DFT results

[HSE] rutile GeO2 [P42/mnm], Ga migration by the interstitial mechanism, path: the lowest for long-range travel along one line, charge +3 (remark: a rival form or path lies close; not checked against measurements): migration volume (positive if pressure raises the barrier) = -0.3 Å³, rate of change of the diffusion barrier with equibiaxial tensile strain in the (001) plane = -92 meV/%, slope of the hopping barrier versus tensile strain for uniaxial loading along [100] = -25 meV/%
[RPBE] the Hf vacancy on Hf/Si-terminated CuAl2-type Hf2Si(101), ideal cut, lowest-energy termination (remark: not checked against measurements; this ideal face wouldn't be stable in equilibrium): effective formation energy at 300 °C relative to the stoichiometric bulk crystal = 0.52 eV
[LAK on r2SCAN geometries] amorphous Ga-Zn oxide (Ga:Zn = 5:1), O atom (neighbours Ga at 1.84 Å (which has 4 O), Ga at 1.89 Å (5 O), Ga at 2.03 Å (5 O); H at 1.88 Å; 1.88 Å from the defect) at interstitial H (charge 0; as H on metal; nearest metals Ga at 2.0 Å, Ga at 2.4 Å, Ga at 2.9 Å, Ga at 3.0 Å and Ga at 3.0 Å) (remark: a learned potential made the glass; this form is never the stable one in HSE06): l = 0 component of the spin population in the atom's PAW augmentation sphere = 0.010 electrons, p-projected spin density integrated over the atomic PAW sphere = 0.128 electrons
[optB88-vdW//rev-vdW-DF2] reaction Ta((CH3)3CN)(N(CH3)2)3(NH3)* → Ta((CH3)3CN)(N(CH3)2)3* + NH3* on N-terminated ε-TaN(10-11) (remark: this method puts whole depositions too far uphill): reaction energy at infinite separation of the adsorbed species = -1.61 eV
[transition-state theory on optB88-vdW//r2SCAN+rVV10] OH- and NH-terminated β-Si₃N₄(0001) (6.0 OH/nm², 6.0 NH/nm²), tris(acetylacetonato)ruthenium adsorbed, simulation cell cross-section 1.50 nm² (remark: not checked against measurements; a lower, reacted state exists; the slab has a lower form): Arrhenius activation energy of molecular desorption at 250 °C = 1.07 eV, log10 of the molecular desorption rate constant in s⁻¹ at 150 °C = 7.1, log10 of the molecular desorption rate constant in s⁻¹ at 250 °C = 9.6, log10 of the molecular desorption rate constant in s⁻¹ at 350 °C = 11.2, log10 of the molecular desorption rate constant in s⁻¹ at 450 °C = 12.4
[PBEsol + a wind-force scattering model] Rh (rhodium) [Fm3̄m], exchange of a solute Zn atom with a neighboring Rh vacancy, jump distance 2.69 Å, fractional displacement (0, 0.5, 0.5) (remark: the same calculation in r2SCAN missed its lab check; its sign is often wrong in transition metals): electromigration wind-force coefficient K, Z*_wind × ρ, with j parallel to the jump vector (negative = force in the direction of electron flow) = 31 uOhm cm
[transition-state theory on r2SCAN+rVV10] clean (110) facet of W, MoCl5 adsorbed on a full inhibitor layer of butylamine (bound by BuNH2 → C4H10N* + ½ H2; 6.1 per nm²), 1.48 nm² surface unit cell, gas-phase pressure of 10 Pa (remark: not checked against measurements; each molecule is taken to wait as the bound ion; the adsorbed precursor is ionized, so this holds only at about one per cell; with estimated vibrations): base-10 logarithm of the equilibrium fractional coverage of the intact adsorbate at 400 °C, without reactions = -1.8
[r²SCAN] a-InGaZnO (In:Ga:Zn = 2:1:2), O atom (bonded to 3 In and 1 Ga; 2.44 Å from the defect) at interstitial H (charge -1; as H on metal; nearest metals Zn at 1.7 Å, In at 1.8 Å, In at 2.4 Å, In at 3.1 Å and Zn at 3.6 Å) (remark: such values missed their lab check; a learned potential made the glass; usually not the lowest form at this charge; the sign means little, as η is near 1): ¹⁷O quadrupolar coupling constant C_Q = 3.43 MHz, EFG asymmetry parameter η = 0.94
[PBE0-D3(BJ)//ωB97X-D3(BJ)] appearance of O⁺ from gaseous GaO(OH) under electron impact (co-products: Ga(OH) + 2 e⁻) (remark: not checked against measurements): thermodynamic threshold (T = 0 K) = 16.92 eV
[rev-vdW-DF2] bare (101) surface of anatase TiO₂, ordered monolayer of the carboxylic acid C7H6O2 (R-COOH → RCOO* + H*, R = phenyl, H* on a surface anion), 1-molecule cell, 2.58 molecules/nm² (remark: not checked against measurements): energy change per molecule on reaction of the gas with the uncoated surface (negative if energy is released) = -1.51 eV, area-normalised energy of reaction between the uncoated substrate and the vapour (negative when exothermic) = -3.9 eV/nm²
[LAK on r2SCAN geometries] am-Ga₂O₃, O atom (bonded to 3 Ga; 2.63 Å from the defect) at an O vacancy holding one H (charge -1; as H on metal; the missing O was bonded to 3 Ga; nearest metals Ga at 1.7 Å, Ga at 1.9 Å, Ga at 2.2 Å, Ga at 2.7 Å and Ga at 3.2 Å) (remark: such values missed their lab check; a learned potential made the glass; metals trap two of the electrons, and in HSE06 such forms are almost never as stable as charge +1): ¹⁷O quadrupolar coupling constant C_Q = 6.40 MHz
[PBE0-D3(BJ)/SMD//B3LYP-D4] attack of HF in water that splits the Al–N bond of [Al(OH)₃–NH₂]⁻ (an anionic cluster modeling AlN in an alkaline environment), with 3 extra explicit water molecules and 1 M etchant, route where the new group first attaches to the metal (remark: this method missed its lab check; the change with temperature is unreliable; the metal has fewer neighbors than in many solids, so may react far more easily than its film; the metal may hold too few waters; ωB97M-V's barriers on metals are below measured ones): base-10 logarithm of the per-bond Eyring rate in s⁻¹ at 80 °C and an etchant concentration of 1 mol L⁻¹ = 11.4